compound  symmetry  case  functional  remark  E_f [eV]
rhenium nitride tetrachloride (ReNCl4)  I4, tetragonal  neutral rhenium monovacancy (V_Re), relative to the pure elements, supercell of 24 atoms  r2SCAN  doubtful: it includes the strain energy of another functional's geometry  6.4
HfTa2NbC4  P2/m, monoclinic  neutral hafnium-on-tantalum antisite (Hf_Ta) (site 2 of 2), relative to the pure elements, supercell of 32 atoms  r2SCAN  doubtful: it includes the strain energy of another functional's geometry  -0.7
Ta2SiGe  Pmm2  neutral Ta vacancy (next to 4 Ge, 2 Si and 6 Ta), 32-atom cell, from the pure elements  BLYP  doubtful: it includes the strain energy of another functional's geometry  0.9
tetragonal SrTiO3  I4/mcm  neutral Ti vacancy, 40-atom cell, from the pure elements  PBEsol  -  15.3
gamma-indium(II) selenide  R3m, rhombohedral  neutral indium-on-selenium antisite (In_Se) (site 2 of 2), supercell size: 28 atoms, chemical potential limit: In-rich  PBE+D3(BJ)  doubtful  1.7
SnGe2SeTe2  Cm, monoclinic  neutral tellurium-on-germanium antisite (Te_Ge) (site 2 of 2), relative to the pure elements, supercell of 24 atoms  PBE  doubtful: it includes the strain energy of another functional's geometry  1.4
LuBi2O4Cl  P4/mmm, tetragonal  neutral bismuth self-interstitial (Bi_i), relative to the pure elements, supercell of 32 atoms  PBE  -  5.0
distrontium copper trioxide (Sr2CuO3)  Immm, orthorhombic  neutral oxygen monovacancy (V_O) (next to 1 Cu), relative to the pure elements, supercell of 30 atoms  MACE-MPA-0 (machine-learned potential)  -  3.7